First-principles data

Formula; System; Theory; Remark; Result
borosilicate glass with four B to 15 Si (modelled as Si30B8O72); reaction B-O + H2 → B-H + H-O of one molecule with one B-O bond, at one 1.37 Å bond picked as typical, with the attacked B bonded to 3 O, and the leaving O to 1 B and 1 Si at an angle of 118° to the bond, with the molecule beside it, before it reacts; r²SCAN+rVV10; the glass is a bond-switching model; "separation between the B under attack and the departing O 1.36 Å; distance of the molecule's attacking hydrogen atom from the attacked boron atom 3.58 Å; distance between the attacking H of the molecule and the transferred H 0.74 Å; separation between the departing oxygen and the hydrogen being transferred 3.25 Å"
BPSG dielectric containing three boron and two phosphorus atoms per 14 silicon atoms (represented by Si₂₈B₆P₄O₇₅); reaction B-O + CH3OH → B-OCH3 + H-O of one molecule with one B-O bond, one B–O site (1.38 Å) chosen for a low transition state, B attacked and bonded to 3 O, O leaving and bonded to 1 B and 1 Si at 127° to the bond, measured in the product; r²SCAN+rVV10; the glass is a bond-switching model; "separation between the B under attack and the departing O 2.75 Å; distance between the attacked B and the O of the molecule 1.35 Å; O–H distance (O from the molecule, H the transferred atom) 3.98 Å; separation between the departing oxygen and the hydrogen being transferred 0.97 Å"